Simulation summary

unsupported 8-cation-layer (101) slab cleaved from ferroelectric o-Hf0.5Zr0.5O2 (Pca21), polar axis along c, alternating Hf and Zr planes, 1 NH3 adsorbed per 37 Å² surface cell on each side by r²SCAN+rVV10 (remark: not checked against measurements; includes the effect of the field from its faces' net charge; the bare film is only metastable; it may have no barrier to the lower form; only metastable) => ΔE per adsorbed NH3 with respect to the clean film (negative when adsorption is favored) -1.753 eV
vacuum-separated ZrO2 (001) slab containing 6 cation planes and constructed from the tetragonal structure (space group P42/nmc), top and bottom surfaces each with 1 additional O bonded as peroxide per 26 Å² in-plane cell, indices in the 3.6 × 3.6 × 5.2 Å basis by LDA on r²SCAN+rVV10 geometries (remark: not checked against measurements; the bare film is only metastable) => E_ads per O bound as peroxide (vs. bare film + O2, negative if favorable) -0.458 eV